* PaIBr (space group C2/m, #12): r2SCAN+rVV10 net magnetization 0.00 μB/atom
* Rb5Pu2F12 (space group C2/m): DFT-r2SCAN net magnetization 0.47 μB/atom